1. Ta2Cr2C3 [C2/m]: DFT-r2SCAN log moment slope with log volume 3.69, hydrostatic bulk modulus 216 GPa
2. La6PtP2S3 [C2/m]: r2SCAN+rVV10 nearest neighbours (La–P) 2.95 Å, nearest neighbours (La–S) 2.95 Å, nearest neighbours (La–Pt) 2.97 Å